Calculated properties

crystal	symmetry	method	remark	E_form [eV per atom]
SrCaTi2O6	No. 123	DFT-r2SCAN	doubtful: it includes the strain energy of another functional's geometry	-3.44